Computed values

the reaction Al(CH3)2Cl2* → Al(CH3)Cl2* + CH3* on Al/Sc-terminated Al3Sc(111) by harmonic transition-state theory on optB88-vdW//rev-vdW-DF2 (remark: the same calculation in rev-vdW-DF2 missed its lab check on barriers; a lower path, on which other bonds change too, may exist; only an estimate, as no saddle converged) → log10 of the forward rate coefficient in s⁻¹ at 200 °C 1.2, log10 of the forward rate coefficient in s⁻¹ at 300 °C 2.9, log10 of the forward rate coefficient in s⁻¹ at 400 °C 4.2, log10 of the reverse rate constant in s⁻¹ at 300 °C, per site at unit coverages 1.9